DFT (PBEsol) predicts that Ni substituting for Al at the Σ9 (221)[1-10] symmetric tilt grain boundary in CsCl-type RuAl (1.25 solute atoms per nm²) (remark: not checked against measurements) has a segregation energy from the same sort of site in bulk RuAl (negative if bound) (most stable site) of -0.27 eV.